Calculated properties

Formula	Space group	System	Method	Remark	Result
a-HfO2 (6.7 OH/nm²)	-	C atom (bonded to 2 H, and to O and 2 Hf of the surface) of intact adsorbed CH2, coverage 0.84 per nm²	HSE06 ΔSCF on r2SCAN+rVV10 geometries	not checked against measurements; one small patch, and a learned potential made the glass; at best metastable, as a reacted form is lower; a bond of the surface opens	ΔEB(C 1s) relative to C bound to 4 H in CH4(g) -1.86 eV
Si vacancy with added H near the interface of pseudomorphic Si0.75Ge0.25 on Si(001)	-	3.4 Å into the Si0.75Ge0.25 from interface 1	HISS	one site in one model; a nearby site is lower; a lower state of another sort isn't counted; not checked against measurements	E_bind of H (isolated-atom reference, positive = stable against loss of the atom), same charge 0 with and without the atom 3.25 eV; E_bind of H (isolated-atom reference, positive = stable against loss of the atom), same charge -1 with and without the atom 3.31 eV; energy cost of removing the bound H as a free atom with EF at mid-gap of Si0.75Ge0.25 3.25 eV
O2 on 1 ML H-capped Ge(110) (one H atop each top Ge)	-	coverage 0.74 per nm², intact	r2SCAN+rVV10	at best metastable, as a reacted form is lower in r2SCAN+rVV10	shortest non-bonded adsorbate O to surface Ge distance 3.56 Å; largest adsorption-induced change in O-O bond length 0.001 Å
C	Fd-3m	interstitial B, net spin 0 μB at charge +1 and 1 μB at charge 0, in a metastable form at charge +1	HISS	such values missed their lab check	Eem^vert (e⁻ capture, initial q = +1) 4.56 eV; vertical optical ionization energy, electron to the conduction band, initial charge state 0 4.86 eV; vertical luminescence energy for valence-band hole capture, initial defect charge 0 1.15 eV; optical ionization energy (vertical) for hole detrapping from charge +1 1.46 eV
wurtzite-type BeO	-	stress-free, lowest unconstrained path found for polarization reversal in 48 formula units	LDA	not checked against measurements	energy barrier for polarization reversal 66.2 meV per formula unit
cubic TaN	Fm-3m	free-standing (111) nanofilm (thickness 0.38 nm), 3 atomic layers, both faces Ta-terminated	PBEsol on rescaled r2SCAN geometries	-	density of states at the Fermi level 0.408 states/(eV atom)
non-crystalline In–Ga–Zn oxide with [In]:[Ga]:[Zn] = 2:3:1	-	Zn atom (bonded to 4 O at 1.95 to 2.05 Å), defect-free, quenched sample 7	HSE06 on r2SCAN geometries	such values missed their lab check; a learned potential made the glass	⁶⁷Zn quadrupole coupling constant (C_Q) -11.8 MHz
gaseous RuCpMe	-	name: (cyclopentadienyl)(methyl)ruthenium	G0W0@ωB97X-D3(BJ)//ωB97X-D3(BJ)	not checked against measurements	binding energy of the occupied level numbered 7 from the HOMO, degenerate sets counted once 13.1 eV; binding energy of the occupied level numbered 8 from the HOMO, degenerate sets counted once 13.3 eV; binding energy of the occupied level numbered 9 from the HOMO, degenerate sets counted once 14.3 eV; binding energy of the occupied level numbered 10 from the HOMO, degenerate sets counted once 17.8 eV; binding energy of the occupied level numbered 11 from the HOMO, degenerate sets counted once 18.2 eV; binding energy of the occupied level numbered 12 from the HOMO, degenerate sets counted once 20.7 eV
single germanium vacancy near the boundary between SiO2 and (001) Si0.5Ge0.5 pseudomorphically strained to silicon	-	6.4 Å into the Si0.5Ge0.5 from interface 1, at a site bonded to 2 Ge + 2 Si	r2SCAN	one site in one model; shallow levels aren't counted; a nearby site is lower; a lower state of another sort isn't counted	equilibrium charge state with EF = E_VBM of Si0.5Ge0.5 -1 e; q(EF = E_CBM), Si0.5Ge0.5 -2 e
zinc-blende InP	F-43m	P on In's site, charge 0, C3v symmetry, local vibrational mode: the 3rd highest of 6, mostly of atoms other than the defect's P, in a phonon gap	r2SCAN	its lab check passed, but had no case like this	ν_harm 274 cm⁻¹; harmonic mode frequency ω (64-site supercell, Brillouin zone sampled at one point) 274 cm⁻¹
beta-Si3N4	-	B-Si pair (B(Si)–Si(N)), charge +1, spin 1/2, on the N site with 3 Si at a mean 1.73 Å, about C1 symmetry, nucleus: Si with 3 N at 1.70 to 1.73 Å and 1 Si at 2.21 Å, 2.21 Å from the atom with the most spin	PBEsol on HSE06 geometries	-	atomic spin population (Voronoi partitioning) 0.026 electrons
gas-phase dissociation RhCp(NCMe)⁺ (rearranged) → RhCp⁺ + MeCN	-	NCMe: acetonitrile	ωB97M-V//ωB97X-D3(BJ)	not checked against measurements	dissociation energy D_0 2.00 eV
clean Rh(111)	-	ordered monolayer of the phosphonic acid C4H11O3P (R-PO(OH)2 → RPO3H* + ½ H2, R = butyl)	r2SCAN+rVV10 on rev-vdW-DF2 geometries	this kind of calculation missed its lab check	molecular areal density of lowest energy per molecule (candidates 3.22, 4.02 and 4.6) 3.22 molecules/nm²
gas-phase dissociative electron attachment e⁻ + LaCp2(SH) → LaCp2⁻ + SH	-	-	PBE0-D3(BJ)//ωB97X-D3(BJ)	not checked against measurements; a ground state's spin is unsure	thermochemical threshold Eth(0 K) 3.50 eV
a-InGaO (In:Ga = 2:1)	-	O atom (of a hydroxyl; neighbours In at 2.13 Å (which has 6 O), In at 2.16 Å (6 O); H at 0.985 Å; 0.98 Å from the defect) at interstitial H (charge +1; as a hydroxyl; nearest metals In at 2.5 Å, In at 2.6 Å, In at 2.7 Å, In at 2.7 Å and Ga at 3.2 Å)	r2SCAN	such values missed their lab check; a learned potential made the glass	oxygen-17 quadrupolar coupling C_Q -5.59 MHz; quadrupole asymmetry parameter η 0.54
wurtzite ZnO	-	Na-Li pair (Na(Zn)–Li(i)), charge 0, atom: Na with 4 O at 2.13 to 2.26 Å and 1 Li at 2.41 Å, part of the defect	HSE06 ΔSCF on r2SCAN geometries	such values missed their lab check, which had only other elements	Na 1s BE shift referenced to the sodium-on-zinc defect with charge -1 0.84 eV